DFT results

Calculations on Ti₃N₂Cl₂ (R3̄m) with DFT (r2SCAN) yield a V/N of 13.9 Å^3/atom.

With DD-RSH-CAM with spin-orbit coupling, we obtain for cubic YOF (F4̄3m) a calculated Eg^dir − Eg (DD-RSH-CAM) of 0.05 eV.

With r2SCAN, for the best-conducting or the mean polarisation, we obtain for C15 Laves phase BaPd2 (Fd-3m) a photon energy at which the interband ε2 reaches 1 for the best-conducting or the mean polarization of 0.31 eV.

With DFT (r2SCAN), we obtain for Mg₂Ta₂V₂O₉ (P3̄c1) a formation energy per atom of -2.90 eV per atom.

With r2SCAN+rVV10, we obtain for Rb3O (P63/mcm) a formation energy per atom of -0.83 eV per atom.

With r2SCAN+rVV10, we obtain for Sr8Sb4SeS (I-4) a K0 of 35 GPa.

Calculations on CsSnBi (Pnma) with DFT (r2SCAN) yield a magnetization M of 0.00 Bohr magnetons per atom.

Calculations on HgZnSe2 (I-42d) with DFT (r2SCAN) yield a V/N of 25.8 Å^3/atom.

With Boltzmann equation in r2SCAN, with Cu's mass set to 250, we obtain for CuNbMoTe₄ (Pbcm) (temperature: 300, mass of: Cu, mass: 250.0) a wave-like tunneling fraction of the lattice thermal conductivity at 300 K from the Boltzmann transport equation in r2SCAN with the mass of one element altered of 1.61 %, a four-phonon scattering fraction for heat-carrying modes at 300 K from the Boltzmann transport equation with r2SCAN and an altered atomic mass for one element of 4.2 %, a mean free path above which phonons carry half of the heat at 300 K (Boltzmann transport equation, r²SCAN, altered mass for one element) of 175.3 nm, an a-axis lattice thermal conductivity κ_lat at 300 K with mass substitution on one element (r2SCAN, phonon BTE) of 5.25 W m-1 K-1, a phonon thermal conductivity along the b axis at T = 300 K from r²SCAN Boltzmann transport calculations with the mass of one atomic species modified of 3.02 W m-1 K-1 and a c-axis lattice thermal conductivity at 300 K from the Boltzmann transport equation in r2SCAN with the atomic mass of one element altered of 5.33 W m-1 K-1.

Calculations on Ba₈Bi₃C₆H₆Te₃I₄F₁₅ (P3) with rev-vdW-DF2 yield a V/N of 20.8 Å^3/atom.

Calculations on a (001)-oriented surface of Li₂₁Cr₆Mn₂Si₁₆H₂F₁₇ (I4/mmm) with DFT (r2SCAN) (remark: perhaps lowered by a distortion) yield an E_surf of 1.63 J m⁻².

Calculations on GeSiTe₃ (C2) (temperature: 300) with r2SCAN+rVV10 yield a c-axis phonon thermal conductivity κph at T = 300 K (Boltzmann transport equation, r²SCAN meta-GGA) of 0.53 W m-1 K-1.

Calculations on bixbyite In₂O₃ (Ia3̄) with DFT (r2SCAN) yield a Fröhlich electron–LO-phonon coupling constant α for the conduction band of 0.87, an electron Fröhlich polaron binding energy E_pol of 60.6 meV, an effective mass of the large electron polaron of 0.239 m_0, a Fröhlich hole–LO-phonon coupling constant α of 5.28, an average energy of the polar LO modes of 69 meV and a high-frequency relative permittivity used in polaron modelling of 4.33.

With DFT (r2SCAN), we obtain for ZrSn₂O₆ (Pmn2₁) a modulus of rigidity of 98 GPa and an elastic modulus of 255 GPa.

With DFT (r2SCAN), we obtain for Tl2GaSn(AsO4)3 (P213) a ρ of 6.25 g/cm³, a decomposition energy ΔEd (compound minus competing phases) of 13 meV atom⁻¹ and a crystal binding energy relative to isolated atoms of 4.22 eV per atom.

Calculations on InSbS₃ (Pnma) with r2SCAN+rVV10 yield a ρ of 4.67 g/cm³, a decomposition energy ΔEd (compound minus competing phases) of -11 meV atom⁻¹ and a crystal binding energy relative to isolated atoms of 3.47 eV per atom.

Calculations on Nb7Bi (Im-3m) with DFT (r2SCAN) yield a modulus of rigidity of 59 GPa and an elastic modulus of 158 GPa.

Calculations on GaZr₇N₈ (Fm3̄m) with DFT (r2SCAN) yield a ρ of 7.21 g/cm³, a decomposition energy ΔEd (compound minus competing phases) of 162 meV atom⁻¹, a crystal binding energy relative to isolated atoms of 6.69 eV per atom and a DOS(EF) of 0.33 per eV per atom.

Calculations on KNbTe2 (P63/mmc) with hybrid DFT (HSE06) yield a calculated direct band gap of 1.07 eV.

With hybrid DFT (HSE06), we obtain for Sr₂LaAl₂NbO₉ (P3̄m1) a calculated Eg of 4.55 eV.

With r2SCAN+rVV10, with independent particles, we obtain for Ga₂BiSb (I4̄2d) an optical constant k of the film at 365 nm of 2.57 and an optical constant n of the film at a wavelength of 365 nm of 4.00.

With linear response in r2SCAN, we obtain for BaLaN₄ (C2) a λ of 0.47.

With AMSET without the carriers' screening of phonons (r2SCAN's bands fitted to HSE06's, with spin-orbit coupling), we obtain for YScTe₂Se₂ (P1̄) (temperature: 600, bands: hse06, carriers: electrons, doping: 19) an electron mobility at 600 K (AMSET) of 46 cm²/(V s), an AMSET electron mobility along the second-best axis at 600 K of 1 cm²/(V s), a POP share of the total electron scattering rate at 600 K (pure crystal) of 66 %, an inverse electron lifetime due to polar phonons in the impurity-free crystal at 600 K of 110.7 per ps, a μe (n = 10¹⁹ cm⁻³, 600 K, AMSET) of 43 cm²/(V s) and an electrical conductivity at an electron concentration of 10¹⁹ cm⁻³ and 600 K (AMSET) of 69 S/cm.

With DFT (r2SCAN), we obtain for TiMn₂ (P6₃/mmc) a ρ of 6.16 g/cm³, a decomposition energy ΔEd (compound minus competing phases) of -46 meV atom⁻¹, a crystal binding energy relative to isolated atoms of 3.85 eV per atom and a DOS(EF) of 0.56 per eV per atom.